{"formula": "BaSrIn2O5 (barium strontium indium oxide)", "sg": "Cm", "xc": "LDA", "remark": "doubtful: it includes the strain energy of another functional's geometry", "energy of formation [eV per atom]": -2.3}
{"formula": "SnZrS2Se2", "sg": "Pm", "xc": "SCAN", "remark": "doubtful: it includes the strain energy of another functional's geometry", "energy of formation [eV per atom]": -1.0}
{"formula": "K3B2TaNb2O12", "sg": "Amm2", "xc": "GGA-PBE", "remark": "doubtful: it includes the strain energy of another functional's geometry", "energy of formation [eV per atom]": -2.6}
{"formula": "Zr4PbSnBa2O12", "sg": "Amm2", "xc": "SCAN", "remark": "doubtful: it includes the strain energy of another functional's geometry", "energy of formation [eV per atom]": -3.2}